First-principles data

phenacite-type Ge$_{3}$N$_{4}$, (0001)-oriented surface, 6.2 Å film / DFT (PBEsol) / surface energy σ 2.08 J/m²
FeNiGeSi in P2$_{1}$, (100)-oriented surface, 4.5 Å film / PBE+rVV10L (remark: doubtful: it includes the strain energy of another functional's geometry) / surface energy σ 1.49 J/m²
TlI in I4/mmm, under +1% of biaxial strain in the (001) plane / HSE06 hybrid DFT / calculated maximum gap around the Fermi energy 2.939 eV / calculated ε(lowest unoccupied) − ε(highest occupied) 2.939 eV; vs experimental value: unstrained TlI (Cmcm): band gap 2.79 eV
MgHgSeTe in R3m, (11-20) surface, 8.9 Å film / DFT (PBEsol) / electron affinity χ 4.05 eV
HgMg$_{2}$ZnS$_{2}$Te$_{2}$ in P1 / HSEsol (remark: doubtful: it includes the strain energy of another functional's geometry) / mixing energy relative to HgZn$_{3}$S$_{2}$Te$_{2}$ and HgMg$_{3}$S$_{2}$Te$_{2}$ in the Cm structure 28.23 meV per atom
ordered Hf$_{0.5}$Ti$_{0.5}$O$_{2}$ in P2$_{1}$, (100)-oriented surface, 14.8 Å film / PBE+U / valence band maximum below the vacuum level 7.16 eV
YSc$_{2}$InN$_{4}$ in R3m, neutral Sc vacancy (site 1 of 2), 32-atom cell / BLYP (remark: doubtful: the moment doesn't fit the electron count, so bands are partly filled on this k-mesh) / cell spin magnetic moment 1.431 μB / max. atomic spin moment m$_{s}$ 0.186 μB
bixbyite In$_{2}$O$_{3}$ / HSE06@PBE / calculated maximum gap around the Fermi energy 2.502 eV / calculated ε(lowest unoccupied) − ε(highest occupied) 2.502 eV; vs experimental value: optical gap 3.7 eV
BeGeAsP in Pm, neutral Ge self-interstitial, 32-atom cell / DFT (PBE) / maximum displacement of a host atom from its unrelaxed position 0.177 Å
rock-salt MgO, neutral O vacancy, 54-atom cell / r2SCAN+rVV10 / calculated maximum gap around the Fermi energy 3.254 eV / calculated ε(lowest unoccupied) − ε(highest occupied) 3.254 eV; vs experimental value: undoped MgO (Fm-3m): band gap 7.7 eV (approximate)
GdPd$_{3}$ in Pm$\bar{3}$m, (111)-oriented surface, 9.4 Å film / DFT (PBEsol) / nearest-neighbor distance averaged over all atoms 2.819 Å / slab thickness between the outermost nuclei 7.191 Å / separation of the closest pair of atoms 2.805 Å
HfZrTiSe$_{6}$ in P312 / PBE+D3(BJ) / calculated E$_{gap}$ 0.00 eV
Cu3AsSe4 in I-42m, Si substituting for As, 1 in 4 / PET-MAD-S 1.6 (machine-learned potential) / ΔE$_{sub}$ -1.42 eV
KScBr4 in Cmmm, (010) surface, 5.3 Å film / DFT (PBE) / valence band maximum below the vacuum level 6.55 eV
K$_{2}$TlLi$_{3}$I$_{3}$Br$_{3}$ in Cm / rev-vdW-DF2 / effective mass of electrons 0.70 m_0
Cu$_{2}$TlTe$_{2}$ in I4/mmm, (100)-oriented surface, 7.8 Å film / DFT (PBE) / average DOS within approximately ±0.2 eV of the Fermi level 0.513 states/eV per atom
Zr$_{2}$N in P4$_{2}$/mnm, (100)-oriented surface, 5.4 Å film / SevenNet-0 (machine-learned potential) / surface energy σ 1.73 J/m²
wurtzite CdO, neutral O vacancy, 36-atom cell / DFT (PBEsol) / mean outward relaxation of the nearest neighbours around the defect -0.243 Å / maximum displacement of a host atom from its unrelaxed position 0.314 Å
V$_{2}$CO in R$\bar{3}$m, (11$\bar{2}$0)-oriented surface, 8.8 Å film / PET-OMat-S (machine-learned potential) / surface energy σ 1.96 J/m²
Sr$_{2}$HfTiO$_{6}$ in I4/m / SevenNet-0+D3(BJ) (machine-learned potential) / formation energy per atom -3.39 eV/atom
Cd$_{2}$Al$_{4}$Se$_{7}$S in R3m / PBE+D3(BJ) (remark: doubtful: it includes the strain energy of another functional's geometry) / formation energy per atom -0.80 eV/atom
Si$_{2}$CGe in P$\bar{4}$m2, substitutional P impurity at the Ge site, 1 in 8 / DFT (PBE) / average DOS within approximately ±0.4 eV of the Fermi level 0.182 states/eV per atom
HfWN2 in P-3m1, (10-10) surface, 10.1 Å film / DFT (PBEsol) / surface energy σ 0.53 J/m²
B$_{2}$NP in R3m / r2SCAN meta-GGA / effective mass of electrons 0.40 m_0